First-principles data

[HSE] Al3GaP2Bi2 (C2): mean distance from Al to its 2 nearest neighbours = 2.395 Å, mean distance from Ga to its 2 nearest neighbours = 2.407 Å
[r²SCAN] Al3InN2PAs (Pmm2): mean distance from Al to its 2 nearest neighbours = 1.965 Å
[r²SCAN] In2Al2N3Sb (Pm): mean distance from Al to its 2 nearest neighbours = 1.904 Å